{"formula": "barytocalcite BaCa(CO3)2", "xc": "r2SCAN", "net magnetic moment [μB per atom]": 0.00}
{"formula": "Sr2GaGeN", "sg": "P21/m", "xc": "r²SCAN+rVV10", "net magnetic moment [μB per atom]": 0.00}
{"formula": "Na13Li7As", "sg": "No. 123", "xc": "r2SCAN", "formation energy [eV per atom]": -0.10}
{"formula": "Cs2TiW3O12", "sg": "No. 166", "xc": "HSE06", "formation energy [eV per atom]": -2.37}
{"formula": "Li2CaSiO4", "sg": "No. 121", "xc": "PBEsol", "net magnetic moment [μB per atom]": 0.00}
{"formula": "TaCN3", "sg": "No. 167", "xc": "HSE06", "remark": "without LO-TO splitting", "highest zone-center phonon frequency [cm⁻¹]": 1280}
{"formula": "LiNiSb2", "sg": "No. 164", "xc": "r2SCAN", "resistivity at 300 K of a square wire 8 nm wide in r2SCAN [μΩ cm]": 26.9}
{"formula": "ErB2C2", "sg": "No. 127", "xc": "r2SCAN", "shear modulus [GPa]": 135, "Young's modulus [GPa]": 329}
{"formula": "Na4SrP2", "sg": "No. 166", "xc": "G0W0 from r²SCAN (with r²SCAN's spin-orbit coupling added)", "theoretical least direct gap by G0W0 with spin-orbit coupling [eV]": 1.99, "theoretical excess of the least direct gap over the band gap by G0W0 with spin-orbit coupling [eV]": 0.00}
{"formula": "Ni2ZnAl", "sg": "No. 225", "xc": "r2SCAN", "phonon-limited resistivity at 300 K along the best direction in r2SCAN [μΩ cm]": 6.19, "ratio of the highest to the lowest resistivity by direction in r2SCAN": 1, "phonon-limited resistivity at 77 K by Ziman's formula [μΩ cm]": 1.01, "rise of the phonon-limited resistivity with temperature at 300 K in r2SCAN [% per K]": 0.36, "Drude lifetime of the electrons at 300 K in r2SCAN [fs]": 15.3, "plasma energy in r2SCAN [eV]": 7.19}
{"formula": "ZnInAsTe", "sg": "No. 31", "xc": "r²SCAN+rVV10", "volume [Å³ per atom]": 28.1}
{"formula": "LiSi2As3", "sg": "No. 36", "xc": "r2SCAN", "density [g/cm³]": 3.68, "energy above competing phases [meV/atom]": 28, "cohesive energy [eV/atom]": 3.52}